Simulation summary

PBEsol gives a Ti atom occupying a Pd lattice site in PdSe2 [Pa-3] (substituted fraction x = 1/8) a substitutional energy of -1.62 eV.